First-principles data

Q: What does HSE06 on r2SCAN geometries give for a Zn atom (bonded to 4 O; 3.31 Å from the defect) at an O vacancy (charge 0; the missing O was bonded to 1 In and 2 Zn; nearest metals Zn at 1.6 Å, Zn at 1.6 Å, In at 2.1 Å, Zn at 2.8 Å and In at 3.0 Å) in amorphous In-Ga-Zn oxide (In:Ga:Zn = 1:1:2) (remark: such values missed their lab check; a learned potential made the glass)?
A: The ⁶⁷Zn quadrupole coupling constant (C_Q) is -26.9 MHz.

Task: estimate the r2SCAN on HSE06 geometries result for the N_O-Zr_La complex in A-La₂O₃ (charge +1, spin 1/2, on the O site with 6 La at a mean 2.73 Å, about C1 symmetry, nucleus: La with 7 O at 2.35 to 2.79 Å, 4.85 Å from the atom with the most spin) (remark: this charge is never the stable one).
Answer: ∫(ρ↑ − ρ↓) dV over the atom's Voronoi cell 0.002 electrons

Task: estimate the harmonic transition-state theory on r2SCAN+rVV10//rev-vdW-DF2 result for the reaction (CH3)2NNH2* → N(CH3)2* + NH2* on Rh(111) precovered with 2.5 Me-amd per nm² (1.57 nm² cell, Me-amd: N,N'-dimethylacetamidinate) (remark: the same calculation in rev-vdW-DF2 missed its lab check on clean surfaces' barriers; the slab's lower magnetic state isn't used; may be too fast, as any rise to the separated fragments isn't counted).
Answer: log10 of the forward rate constant in s⁻¹ at 200 °C 9.3, log10 of the forward rate constant in s⁻¹ at 300 °C 10.0 and log10 of the forward rate constant in s⁻¹ at 400 °C 10.5

Q: What does RPBE//rev-vdW-DF2 give for HCOOH(a) → COOH(a) + H(a) on the Ir(211) surface with a preadsorbed fluorine density of 12.8 atoms/nm² (1.09 nm² cell) (remark: the layer rearranges into a higher form than its reference, and a lower one may exist)?
A: The forward barrier Ea,fwd, referenced to the adsorbed reactant is 1.86 eV and the reverse Ea relative to isolated adsorbed products is 1.74 eV.

Task: estimate the HSE06 on r2SCAN geometries result for a Zn atom (bonded to 4 O at 1.94 to 2.06 Å) in a-InZnO (In:Zn = 2:1) (defect-free, quenched sample 8) (remark: such values missed their lab check; a learned potential made the glass; the sign means little, as η is near 1).
Answer: ⁶⁷Zn quadrupole coupling constant (C_Q) 17.0 MHz

Task: estimate the PBE0-D4//rev-vdW-DF2 result for gaseous WC4F6O4 in the saturated vapor over solid W2(O2CCF3)4 (molecules joined by long bonds, space group P-1, 1 formula unit per primitive cell, hypothetical packing copied from the Mo analogue) (remark: the same calculation in rev-vdW-DF2 missed its lab check on differences between like compounds; melting and decomposition are ignored; this method overstates metal-organics' vapor pressures, on average over tenfold; a very soft mode may overstate the entropy and pressure).
Answer: gas-phase mole fraction at the 1 Torr saturation temperature 9.4e-35

Q: What does RPBE on r2SCAN geometries give for substitutional Hf on the Ti site in amorphous TiB₂ (mean over sites) (remark: not checked against measurements; a learned potential made the glass)?
A: The substitution energy relative to bulk Hf and bulk Ti is 0.39 eV.

Task: estimate the DD-PBE0 on HSE06 geometries result for the Lu_Hf-Zr_Hf complex in monoclinic HfO₂ (charge 0, spin 1/2, about C1 symmetry, nucleus: O with 2 Hf at 2.11 to 2.21 Å and 1 Lu at 2.25 Å, with the most spin).
Answer: ¹⁷O isotropic hyperfine coupling constant -40.8 MHz, ¹⁷O dipolar hyperfine coupling T (A∥ = a_iso + 2T) -117 MHz, quadrupolar coupling constant χ of oxygen-17 -13.9 MHz and ∫(ρ↑ − ρ↓) dV over the atom's Voronoi cell 0.781 electrons

Task: estimate the LAK on r2SCAN geometries result for an In atom (bonded to 6 O; 2.97 Å from the defect) (the higher in coupling of 2 such) at interstitial H (charge -1; as a hydroxyl; nearest metals Zn at 2.4 Å, In at 2.5 Å, Zn at 2.7 Å, In at 2.8 Å and In at 3.0 Å) in a-InGaZnO (In:Ga:Zn = 4:1:1) (remark: such values missed their lab check, which had only other elements; a learned potential made the glass; it may ionize in a larger cell; metals trap two of the electrons, and in HSE06 such forms are almost never as stable as charge +1).
Answer: C_Q(¹¹⁵In) 185 MHz

Q: What does r2SCAN-D4/SMD//B3LYP-D4 with no outer waters and a literature proton hydration energy give for the reaction [Y(HSO₄)(H₂O)₈]²⁺ ⇌ [Y(SO₄)(H₂O)₇]⁺ + H₂O + H⁺ in aqueous solution (ligand, in any protonation state: sulfate) (remark: the same calculation in ωB97M-V/SMD missed its lab check; the method's mean absolute error on like measurements is 4.0 log units)?
A: The pK_a at 25 °C is -5.8.

Task: estimate the r2SCAN ΔSCF result for an In atom (with a share of the trapped electrons; neighbours O at 2.12, 2.23, 2.28 and 2.43 Å; nearest metal Ga at 2.96 Å; 1.72 Å from the defect) at an O vacancy (charge 0; the missing O was bonded to 2 In and 1 Ga; nearest metals In at 1.7 Å, Ga at 1.9 Å, In at 2.4 Å, In at 3.4 Å and In at 3.4 Å) in amorphous In-Ga oxide (In:Ga = 2:1) (remark: not checked against measurements; a learned potential made the glass; it may ionize in a larger cell).
Answer: In 3d XPS binding energy shift vs. the mean over In atoms in the defect-free film -0.64 eV

Q: What does r²SCAN give for interstitial I diffusion in TiSi₂ (space group Fddd) (at rest I takes a site of Si and pushes that atom out, with a the shortest axis and c the longest, at the highest saddle for diffusion within the (010) plane, I next to 4 Ti and 6 Si, host Si displaced off the lattice sites)?
A: The energy ħω of the lower of the two I modes transverse to the diffusion path (frozen lattice) is 16 meV and the vibrational quantum of I for the higher of two modes orthogonal to the reaction coordinate (rigid host) is 26 meV.

Task: estimate the DD-PBE0 on HSE06 geometries result for the Y_Hf-Y_Zr complex in ordered Hf₀.₅Zr₀.₅O₂ (space group Pc) (polar orthorhombic phase, Hf and Zr in alternate (001) planes, charge -1, spin 1/2, about C1 symmetry, nucleus: Hf with 7 O at 2.05 to 2.21 Å, 2.16 Å from the atom with the most spin) (remark: this charge is never the stable one; the isotropic part lacks core polarization).
Answer: ¹⁷⁷Hf isotropic hyperfine parameter a_iso -19.9 MHz and ¹⁷⁷Hf anisotropic hyperfine parameter b (A∥ = a + 2b) 0.63 MHz

Task: estimate the r2SCAN+rVV10 on rev-vdW-DF2 geometries result for an ordered monolayer of the sulfonic acid C4H10O3S (R-SO3H → RSO3* + H*, R = butyl, H* on a surface anion) on bare rutile SnO2(110) (3.11 molecules per nm², 2 per cell) (remark: this kind of calculation missed its lab check; sensitive to the slab's thickness; such changes were mostly too negative).
Answer: surface-dipole contribution to the work function change on coating (vacuum-level step, no band bending) -1.50 eV

Task: estimate the PBEsol on HSE06 geometries result for the Se_Si-Sn_Si complex in Si-I (charge +1, spin 1/2, about C3v symmetry, nucleus: Si with 4 Si at 2.35 to 2.36 Å, 3.7 Å from the atom with the most spin, mean of 6 alike) (remark: probably depends on the cell's size).
Answer: ∫(ρ↑ − ρ↓) dV over the atom's Voronoi cell 0.012 electrons

Q: What does r2SCAN+rVV10 give for a shorted capacitor of polar (Pca21) Hf0.5Zr0.5O2 (001) between W(110) electrodes (8 cation planes thick, ordered alloy, bcc W strained to fit the film, abrupt single-domain model, polarization counted from cubic fluorite, with Mo in place of the metal of the electrode's first plane at its top interface, polarized away from the top interface, planes counted from the interface that the polarization points away from) (remark: not checked against measurements)?
A: The DOS at the Fermi level in cation layer 1 is 0.090 per eV per cation, the DOS at the Fermi level in cation layer 2 is 0.0047 per eV per cation, the DOS at the Fermi level in cation layer 3 is 0.00024 per eV per cation, the DOS at the Fermi level in cation layer 4 is 1.9e-05 per eV per cation, the DOS at the Fermi level in cation layer 5 is 5.1e-05 per eV per cation and the DOS at the Fermi level in cation layer 6 is 0.00061 per eV per cation.

Q: What does r²SCAN give for the Mg_Si-Cᵢ complex in 4H-SiC (space group P6₃mc) (4H polytype, charge +1, Cs symmetry, local vibrational mode: the 8th highest of 8, in a phonon gap)?
A: The squared amplitude of the normalised mass-weighted eigenvector on a Si atom 2.54 Å from the defect Mg, smaller of 2 such values is 0.04.

Q: What does detailed balance with unit sticking on optB88-vdW//rev-vdW-DF2 give for Pt(111) with adsorbed CH₃CHCH₂ (remark: the same calculation in rev-vdW-DF2 missed its lab check on binding energies)?
A: The common logarithm of the desorption rate coefficient k_des in s⁻¹ at 200 °C is 2.6, the common logarithm of the desorption rate coefficient k_des in s⁻¹ at 300 °C is 5.2 and the common logarithm of the desorption rate coefficient k_des in s⁻¹ at 400 °C is 7.0.

Task: estimate the rev-vdW-DF2 result for *CH₃CHC → *CH₂CHC + *H on Ni₂Al₃(10-11) (Al-terminated).
Answer: stretched C-H bond length in the TS geometry (bond breaking) 1.55 Å, modulus of the imaginary harmonic frequency of the transition structure on a rigid slab 1086 cm-1, net adsorbate charge at the transition state from Bader analysis -2.78 e and ZPE correction to the forward barrier -0.17 eV

Q: What does LAK on r2SCAN geometries give for a Ga atom (neighbours O at 1.77, 1.78 and 1.78 Å; nearest metal Ga at 3.05 Å; 2.4 Å from the defect) at an O vacancy (charge +2; the missing O was bonded to 1 In, 1 Ga and 1 Zn; nearest metals In at 2.1 Å, Ga at 2.4 Å, Zn at 2.7 Å, Ga at 3.6 Å and Ga at 3.7 Å) in amorphous InGaZnO₄ cooled from the melt at 3 K/ps (remark: such values missed their lab check; a learned potential made the glass; includes a lasting rearrangement of the glass)?
A: The ⁷¹Ga quadrupole coupling C_Q (eQV_zz/h) is 60.4 MHz and the asymmetry parameter η of the electric field gradient tensor is 0.14.

Q: What does ωB97M-V//ωB97X-D3(BJ) give for the product complex for the gas-phase protonolysis reaction MoH₃Cl₂ + H₂ → MoH₄Cl + HCl (doublet) (remark: not checked against measurements)?
A: The H(298 K) − ΣH(free reactants, 298 K) is 107.4 kJ mol⁻¹.

Q: What does r²SCAN give for decohesion between adjacent (001) planes in Cu₃Sn (space group Pmmn) (D0a structure, axes b < c < a, cut between atomic planes 1.51 Å apart, with Sn outermost on both sides)?
A: The surface broken bond density Db is 51.2 per nm² and the longitudinal elastic constant normal to the plane is 154 GPa.

Task: estimate the r²SCAN result for the Clᵢ defect in TiC (space group Fm-3m) (Cl takes a site of C and pushes that atom out, under 1 bar of Cl2, if no compound forms) (remark: not checked against measurements; the lowest interstitial has a host atom off its site, which may take a high barrier to reach).
Answer: log10 of the equilibrium concentration of dissolved Cl in atoms per host atom at 100 °C -54.1, log10 of the equilibrium concentration of dissolved Cl in atoms per host atom at 400 °C -31.6 and log10 of the equilibrium concentration of dissolved Cl in atoms per host atom at 800 °C -21.1

Task: estimate the HSE06 on r2SCAN geometries result for an O atom (bonded to 4 In at 2.10 to 2.43 Å) in a-InZnO (In:Zn = 5:1) (defect-free, quenched sample 3) (remark: such values missed their lab check; a learned potential made the glass).
Answer: ¹⁷O quadrupole coupling constant (C_Q) 5.05 MHz